intermetallic Sc$_2$MgGa$_2$ (space group P4/mbm), (211) surface by r2SCAN meta-GGA -> work function Φ 3.86 eV
LaMnSi$_2$ (lanthanum manganese silicide) (space group Cmcm), (061) surface by r2SCAN meta-GGA -> work function Φ 3.56 eV
Pr$_2$InH$_2$ (praseodymium indium hydride) (space group I4/mmm), (103) surface by r2SCAN meta-GGA -> work function Φ 3.16 eV
intermetallic Fe$_2$Co$_3$ (space group I4/mmm), (107) surface by r2SCAN meta-GGA -> work function Φ 4.61 eV
intermetallic La$_2$ZnBi$_4$ (space group P$\bar{4}$m2), (113) surface by r2SCAN+rVV10 -> work function Φ 4.08 eV
intermetallic TiMo$_3$ (space group Immm), (114) surface by r2SCAN meta-GGA -> work function Φ 4.12 eV
Sc$_2$Fe$_3$Si (scandium iron silicide) (space group P6$_3$/mmc), (10$\bar{1}$2) surface by r2SCAN meta-GGA -> work function Φ 3.32 eV
WFeB (tungsten iron boride) (space group Pnma), (013) surface by r2SCAN meta-GGA -> work function Φ 4.71 eV
intermetallic Nb$_2$Mo (space group I4/mmm), (114) surface by r2SCAN meta-GGA -> work function Φ 3.86 eV
intermetallic BaIrGa$_6$ (space group P4/mmm), (101) surface by r2SCAN meta-GGA -> work function Φ 2.99 eV
ScFeGe (scandium iron germanide) (space group P$\bar{6}$2m), (10$\bar{1}$0) surface by r2SCAN meta-GGA -> work function Φ 3.14 eV
Pd2PrAs2 (space group I4/mmm, no. 139), (103) surface plane by r2SCAN meta-GGA -> work function Φ 4.01 eV
ZrCuGe$_2$ (zirconium copper germanide) (space group P4/nmm), (103) surface by r2SCAN meta-GGA -> work function Φ 4.40 eV
Er$_2$MgSi$_2$ (erbium magnesium silicide) (space group P4/mbm), (110) surface by r2SCAN meta-GGA -> work function Φ 3.39 eV
Co6GaGe (space group P4/mmm), (101) surface by r2SCAN meta-GGA -> work function Φ 4.74 eV
Hf$_2$ZnN (hafnium zinc nitride) (space group Cmcm), (021) surface by r2SCAN meta-GGA -> work function Φ 3.90 eV
L12 Cu$_3$Au, (111) surface by r2SCAN meta-GGA -> work function Φ 4.89 eV
YNi4Si (space group Cmmm), (041) surface, no spin by r2SCAN meta-GGA -> work function Φ 3.92 eV
TiCuGeAs (space group P4/nmm), (102) surface by r2SCAN meta-GGA -> work function Φ 4.35 eV
intermetallic Y$_5$Pb$_3$ (space group P6$_3$/mcm), (10$\bar{1}$0) surface by r2SCAN meta-GGA -> work function Φ 4.39 eV
intermetallic ScCu$_2$Al (space group Fm$\bar{3}$m), (221) surface by r2SCAN meta-GGA -> work function Φ 3.53 eV
TiNb$_2$C$_2$ (titanium niobium carbide) (space group R$\bar{3}$m), (01$\bar{1}$8) surface by r2SCAN meta-GGA -> work function Φ 3.71 eV
Y3Cu4Si4 (space group Immm), (121) surface by r2SCAN meta-GGA -> work function Φ 3.90 eV
intermetallic SrMg$_5$Sn$_2$ (space group Immm), (121) surface by r2SCAN meta-GGA -> work function Φ 3.73 eV